Calculated properties

cubic ordered AlSb0.75As0.25 (P-43m), rhodium at the aluminum position, atomically ordered alloy | r2SCAN+rVV10 (remark: this charge state isn't settled) | net atomic charge of Rh from Bader analysis, defect charge state +2: -0.31 e | net atomic charge of Rh from Bader analysis, defect charge state 0: -0.33 e | net atomic charge of Rh from Bader analysis, defect charge state -1: -0.33 e